Calculated properties

Calculations on the neutral barium vacancy (12-fold site) in monoclinic Sc2Ba3Sb4 (space group C2/m) (36-atom cell, from the pure elements) with PBEsol yield a defect formation energy of 2.9 eV. Calculations on the neutral zirconium vacancy in monoclinic ZrMg2O4 (space group C2/m) (42-atom cell, from the pure elements) with PBEsol yield a defect formation energy of 16.7 eV. Calculations on the neutral phosphorus vacancy (5-fold site) in hexagonal Ru12Sc2P7 (space group P-6) (42-atom cell, from the pure elements) with HSE06 (remark: doubtful: it includes the strain energy of another functional's geometry) yield a defect formation energy of 5.5 eV. Calculations on the neutral aluminum self-interstitial in monoclinic ordered In0.5Al0.5Sb (space group Pm) (48-atom cell, from the pure elements) with HSE06 (remark: doubtful: it includes the strain energy of another functional's geometry) yield a defect formation energy of 2.3 eV. Calculations on the neutral selenium vacancy (next to 1 Hg and 3 Zn) in orthorhombic ordered Hg0.5Zn0.5Se (space group Pmn21) (32-atom cell, from the pure elements) with PET-OMat-S (machine-learned potential) yield a defect formation energy of 1.6 eV. With r2SCAN+rVV10, we obtain for neutral antisite gallium on the antimony sublattice (site 2 of 7) in rhombohedral Al6GaSb7 (space group R3m) (42-atom cell, from the pure elements) (remark: doubtful) a defect formation energy of 2.2 eV. With BEEF-vdW, we obtain for the neutral tantalum vacancy (site 1 of 2) in orthorhombic ordered Ta0.375Nb0.625P (space group Amm2) (32-atom cell, from the pure elements) a defect formation energy of 4.3 eV. With HSE06, we obtain for neutral hydrogen in an interstitial position in tetragonal NbHf4N4 (space group I4/m) (36-atom cell, from the pure elements) (remark: doubtful: it includes the strain energy of another functional's geometry) a defect formation energy of -0.5 eV. Calculations on a neutral Ag-on-La antisite (14-fold site) in Mg5La6Ag (space group Cmmm) (36-atom cell, from the pure elements) with r2SCAN yield a defect formation energy of 1.1 eV. With r2SCAN, we obtain for the neutral thallium self-interstitial in cubic TlScFr2Br6 (space group Fm-3m) (30-atom cell, from the pure elements) a defect formation energy of 2.1 eV. With r2SCAN, we obtain for the neutral palladium self-interstitial in cubic Pd3Np (32-atom cell, Pd-rich) (remark: doubtful: it includes the strain energy of another functional's geometry) a defect formation energy of 0.8 eV. With HSE06, we obtain for the neutral sulfur vacancy (site 3 of 3) in rhombohedral Sn3TiS7Se (space group R3m) (24-atom cell, from the pure elements) (remark: doubtful: it includes the strain energy of another functional's geometry) a defect formation energy of 1.2 eV. With r2SCAN, we obtain for the neutral sulfur vacancy (site 1 of 2) in tetragonal TiS2 (space group I4/m) (36-atom cell, Ti-rich) a defect formation energy of -0.4 eV. Calculations on the neutral nickel vacancy in tetragonal Ga2Ni2Ca (space group I4/mmm) (25-atom cell, from the pure elements) with PBEsol yield a defect formation energy of 0.9 eV. With r2SCAN, we obtain for neutral antisite manganese on the indium sublattice in tetragonal InRh2Mn (space group P4/mmm) (under -1% of biaxial strain in the (001) plane, 32-atom cell, from the pure elements) a defect formation energy of 0.2 eV. With PBEsol, we obtain for the neutral lanthanum vacancy (next to 3 Au and 10 Zn) in orthorhombic Zn4AuPtLa2 (space group Amm2) (32-atom cell, from the pure elements) a defect formation energy of 2.7 eV. With HSE06, we obtain for a neutral Pt-on-Si antisite (site 1 of 3) in Ca2PtPd3Si4 (space group P-4m2) (40-atom cell, from the pure elements) (remark: doubtful: it includes the strain energy of another functional's geometry) a defect formation energy of 0.0 eV. Calculations on the neutral hafnium vacancy in tetragonal TiHf4CN4 (space group I4/m) (30-atom cell, from the pure elements) with SevenNet-0 (machine-learned potential) yield a defect formation energy of 3.2 eV. Calculations on a neutral Cr-on-Ti antisite in Cr2TiO4 (space group Fddd) (28-atom cell, from the pure elements) with HSE06 yield a defect formation energy of 4.2 eV. With HSE06, we obtain for neutral antisite aluminum on the indium sublattice in orthorhombic ordered Sc0.5In0.25Al0.25N (space group Cmmm) (48-atom cell, from the pure elements) (remark: doubtful: it includes the strain energy of another functional's geometry) a defect formation energy of -2.5 eV. Calculations on a neutral Fe vacancy in FeCo4Al3 (space group P4/mmm) (32-atom cell, from the pure elements) with r2SCAN yield a defect formation energy of 3.4 eV. Calculations on a neutral Se interstitial in Cd4HgSSe4 (space group Imm2) (30-atom cell, from the pure elements) with HSE06 (remark: doubtful: it includes the strain energy of another functional's geometry) yield a defect formation energy of 1.7 eV. Calculations on the neutral niobium vacancy (next to 8 Nb) in cubic Nb3Ti (space group Fm-3m) (32-atom cell, Ti-rich) with r2SCAN (remark: doubtful) yield a defect formation energy of 1.5 eV. Calculations on neutral antisite titanium on the copper sublattice (9-fold site) in hexagonal Cu4Ti3Si2 (space group P-62m) (27-atom cell, from the pure elements) with vdW-DF2 (remark: doubtful: it includes the strain energy of another functional's geometry) yield a defect formation energy of 1.8 eV.